DFT results

According to HSE06, CuCo4InSe8 (space group F-43m) has an a-axis lattice thermal conductivity at 300 K (BTE, HSE06) of 9.60 W/m-K, a HSE06 phonon thermal conductivity in the b direction at 300 K from Boltzmann transport theory of 9.60 W/m-K, a lattice thermal conductivity along the c axis at 300 K (BTE, HSE06) of 9.60 W/m-K, a Λ at κ_cum/κL = 0.5 (HSE06 phonon BTE, 300 K) of 118.2 nm, an isotropic average of κl at 300 K in the absence of isotopic disorder (HSE06 Boltzmann transport calculation) of 9.74 W/m-K and a 4-phonon scattering normalised by total scattering for heat-transporting modes at 300 K (phonon Boltzmann equation, HSE06 hybrid DFT) of 5.1 %. At the HSE06 level, tetragonal perovskite PbVO₃ (remark: without scattering by spins) shows an a-axis lattice thermal conductivity at 300 K (BTE, HSE06) of 12.97 W/m-K, a HSE06 phonon thermal conductivity in the b direction at 300 K from Boltzmann transport theory of 12.97 W/m-K, a lattice thermal conductivity along the c axis at 300 K (BTE, HSE06) of 6.82 W/m-K, an isotropic average of κl at 300 K in the absence of isotopic disorder (HSE06 Boltzmann transport calculation) of 10.95 W/m-K and a largest eigenvalue of the κl tensor at 300 K (HSE06 + BTE) of 12.97 W/m-K. According to HSE06, Ca₆TeS₅ (space group C2/m) has an a-axis lattice thermal conductivity at 300 K (BTE, HSE06) of 4.57 W/m-K, a HSE06 phonon thermal conductivity in the b direction at 300 K from Boltzmann transport theory of 4.40 W/m-K, a lattice thermal conductivity along the c axis at 300 K (BTE, HSE06) of 5.05 W/m-K, a Λ at κ_cum/κL = 0.5 (HSE06 phonon BTE, 300 K) of 43.2 nm, an isotropic average of κl at 300 K in the absence of isotopic disorder (HSE06 Boltzmann transport calculation) of 4.70 W/m-K and a 4-phonon scattering normalised by total scattering for heat-transporting modes at 300 K (phonon Boltzmann equation, HSE06 hybrid DFT) of 8.4 %. At the HSE06 level, LaMoN₃ (space group C2/c) shows an a-axis lattice thermal conductivity at 300 K (BTE, HSE06) of 2.99 W/m-K, a HSE06 phonon thermal conductivity in the b direction at 300 K from Boltzmann transport theory of 2.57 W/m-K, a lattice thermal conductivity along the c axis at 300 K (BTE, HSE06) of 4.67 W/m-K, a Λ at κ_cum/κL = 0.5 (HSE06 phonon BTE, 300 K) of 14.8 nm, an isotropic average of κl at 300 K in the absence of isotopic disorder (HSE06 Boltzmann transport calculation) of 3.49 W/m-K and a 4-phonon scattering normalised by total scattering for heat-transporting modes at 300 K (phonon Boltzmann equation, HSE06 hybrid DFT) of 7.0 %. At the HSE06 level, CdZn₄Te₅ (space group P3m1) shows an a-axis lattice thermal conductivity at 300 K (BTE, HSE06) of 7.67 W/m-K, a HSE06 phonon thermal conductivity in the b direction at 300 K from Boltzmann transport theory of 7.67 W/m-K, a lattice thermal conductivity along the c axis at 300 K (BTE, HSE06) of 4.66 W/m-K, a Λ at κ_cum/κL = 0.5 (HSE06 phonon BTE, 300 K) of 153.7 nm, an isotropic average of κl at 300 K in the absence of isotopic disorder (HSE06 Boltzmann transport calculation) of 6.87 W/m-K and a 4-phonon scattering normalised by total scattering for heat-transporting modes at 300 K (phonon Boltzmann equation, HSE06 hybrid DFT) of 18.0 %. According to HSE06, Mn5O8 (space group C2/m) (remark: without scattering by spins) has an a-axis lattice thermal conductivity at 300 K (BTE, HSE06) of 10.79 W/m-K, a HSE06 phonon thermal conductivity in the b direction at 300 K from Boltzmann transport theory of 15.04 W/m-K, a lattice thermal conductivity along the c axis at 300 K (BTE, HSE06) of 16.96 W/m-K, an isotropic average of κl at 300 K in the absence of isotopic disorder (HSE06 Boltzmann transport calculation) of 13.87 W/m-K and a largest eigenvalue of the κl tensor at 300 K (HSE06 + BTE) of 17.03 W/m-K. At the HSE06 level, Li₂MnGeO₄ (space group Pmn2₁) (remark: without scattering by spins) shows an a-axis lattice thermal conductivity at 300 K (BTE, HSE06) of 15.91 W/m-K, a HSE06 phonon thermal conductivity in the b direction at 300 K from Boltzmann transport theory of 7.38 W/m-K, a lattice thermal conductivity along the c axis at 300 K (BTE, HSE06) of 10.74 W/m-K, an isotropic average of κl at 300 K in the absence of isotopic disorder (HSE06 Boltzmann transport calculation) of 11.54 W/m-K and a largest eigenvalue of the κl tensor at 300 K (HSE06 + BTE) of 15.91 W/m-K. According to HSE06, Nb₂O₅ (space group C2) has an a-axis lattice thermal conductivity at 300 K (BTE, HSE06) of 3.36 W/m-K, a HSE06 phonon thermal conductivity in the b direction at 300 K from Boltzmann transport theory of 4.30 W/m-K, a lattice thermal conductivity along the c axis at 300 K (BTE, HSE06) of 1.79 W/m-K, a Λ at κ_cum/κL = 0.5 (HSE06 phonon BTE, 300 K) of 8.0 nm, an isotropic average of κl at 300 K in the absence of isotopic disorder (HSE06 Boltzmann transport calculation) of 3.43 W/m-K and a 4-phonon scattering normalised by total scattering for heat-transporting modes at 300 K (phonon Boltzmann equation, HSE06 hybrid DFT) of 23.9 %. Experimentally, Nb2O5 (amorphous) has a thermal conductivity of 1.1 W/(m K) (film, 298 K, after heating to 500 C, picosecond thermoreflectance) and a thermal conductivity of 1 W/(m K) (film, 298 K, before heating, picosecond thermoreflectance). At the HSE06 level, hexagonal elpasolite Cs₂NaCrF₆ (remark: without scattering by spins) shows an a-axis lattice thermal conductivity at 300 K (BTE, HSE06) of 0.95 W/m-K, a HSE06 phonon thermal conductivity in the b direction at 300 K from Boltzmann transport theory of 0.95 W/m-K, a lattice thermal conductivity along the c axis at 300 K (BTE, HSE06) of 0.84 W/m-K, an isotropic average of κl at 300 K in the absence of isotopic disorder (HSE06 Boltzmann transport calculation) of 0.91 W/m-K and a largest eigenvalue of the κl tensor at 300 K (HSE06 + BTE) of 0.95 W/m-K. At the HSE06 level, SrSi₂B₂O₈ (space group Pnma) shows an a-axis lattice thermal conductivity at 300 K (BTE, HSE06) of 5.91 W/m-K, a HSE06 phonon thermal conductivity in the b direction at 300 K from Boltzmann transport theory of 6.01 W/m-K, a lattice thermal conductivity along the c axis at 300 K (BTE, HSE06) of 5.20 W/m-K, a Λ at κ_cum/κL = 0.5 (HSE06 phonon BTE, 300 K) of 40.4 nm, an isotropic average of κl at 300 K in the absence of isotopic disorder (HSE06 Boltzmann transport calculation) of 5.84 W/m-K and a 4-phonon scattering normalised by total scattering for heat-transporting modes at 300 K (phonon Boltzmann equation, HSE06 hybrid DFT) of 10.1 %. According to HSE06, Rb₄Ni₃F₁₀ (space group I4/mmm) (remark: without scattering by spins) has an a-axis lattice thermal conductivity at 300 K (BTE, HSE06) of 3.04 W/m-K, a HSE06 phonon thermal conductivity in the b direction at 300 K from Boltzmann transport theory of 3.04 W/m-K, a lattice thermal conductivity along the c axis at 300 K (BTE, HSE06) of 1.43 W/m-K, an isotropic average of κl at 300 K in the absence of isotopic disorder (HSE06 Boltzmann transport calculation) of 2.51 W/m-K and a largest eigenvalue of the κl tensor at 300 K (HSE06 + BTE) of 3.04 W/m-K. At the HSE06 level, Mg₂ZnS₃ (space group Cc) shows an a-axis lattice thermal conductivity at 300 K (BTE, HSE06) of 13.46 W/m-K, a HSE06 phonon thermal conductivity in the b direction at 300 K from Boltzmann transport theory of 11.58 W/m-K, a lattice thermal conductivity along the c axis at 300 K (BTE, HSE06) of 13.71 W/m-K, a Λ at κ_cum/κL = 0.5 (HSE06 phonon BTE, 300 K) of 110.5 nm, an isotropic average of κl at 300 K in the absence of isotopic disorder (HSE06 Boltzmann transport calculation) of 13.28 W/m-K and a 4-phonon scattering normalised by total scattering for heat-transporting modes at 300 K (phonon Boltzmann equation, HSE06 hybrid DFT) of 8.0 %. At the HSE06 level, K2NiF4-type Ba₂SnO₄ shows an a-axis lattice thermal conductivity at 300 K (BTE, HSE06) of 5.83 W/m-K, a HSE06 phonon thermal conductivity in the b direction at 300 K from Boltzmann transport theory of 5.83 W/m-K, a lattice thermal conductivity along the c axis at 300 K (BTE, HSE06) of 4.30 W/m-K, a Λ at κ_cum/κL = 0.5 (HSE06 phonon BTE, 300 K) of 34.6 nm, an isotropic average of κl at 300 K in the absence of isotopic disorder (HSE06 Boltzmann transport calculation) of 5.34 W/m-K and a 4-phonon scattering normalised by total scattering for heat-transporting modes at 300 K (phonon Boltzmann equation, HSE06 hybrid DFT) of 10.0 %. At the HSE06 level, scheelite-type PbMoO₄ shows an a-axis lattice thermal conductivity at 300 K (BTE, HSE06) of 0.92 W/m-K, a HSE06 phonon thermal conductivity in the b direction at 300 K from Boltzmann transport theory of 0.92 W/m-K, a lattice thermal conductivity along the c axis at 300 K (BTE, HSE06) of 0.80 W/m-K, a Λ at κ_cum/κL = 0.5 (HSE06 phonon BTE, 300 K) of 0.9 nm, an isotropic average of κl at 300 K in the absence of isotopic disorder (HSE06 Boltzmann transport calculation) of 0.88 W/m-K and a 4-phonon scattering normalised by total scattering for heat-transporting modes at 300 K (phonon Boltzmann equation, HSE06 hybrid DFT) of 27.4 %. In experiments on it, the thermal conductivity is 1.5 W/(m K) (scheelite, single crystal, 298 K) and the thermal conductivity is 1.5 W/(m K) (along c). At the HSE06 level, MgZn₃S₄ (space group P3m1) shows an a-axis lattice thermal conductivity at 300 K (BTE, HSE06) of 20.82 W/m-K, a HSE06 phonon thermal conductivity in the b direction at 300 K from Boltzmann transport theory of 20.82 W/m-K, a lattice thermal conductivity along the c axis at 300 K (BTE, HSE06) of 14.27 W/m-K, a Λ at κ_cum/κL = 0.5 (HSE06 phonon BTE, 300 K) of 214.9 nm, an isotropic average of κl at 300 K in the absence of isotopic disorder (HSE06 Boltzmann transport calculation) of 19.44 W/m-K and a 4-phonon scattering normalised by total scattering for heat-transporting modes at 300 K (phonon Boltzmann equation, HSE06 hybrid DFT) of 11.1 %. According to HSE06, InV3O8 (space group P1) (remark: without scattering by spins) has an a-axis lattice thermal conductivity at 300 K (BTE, HSE06) of 3.95 W/m-K, a HSE06 phonon thermal conductivity in the b direction at 300 K from Boltzmann transport theory of 3.92 W/m-K, a lattice thermal conductivity along the c axis at 300 K (BTE, HSE06) of 2.74 W/m-K, an isotropic average of κl at 300 K in the absence of isotopic disorder (HSE06 Boltzmann transport calculation) of 3.60 W/m-K and a largest eigenvalue of the κl tensor at 300 K (HSE06 + BTE) of 4.30 W/m-K.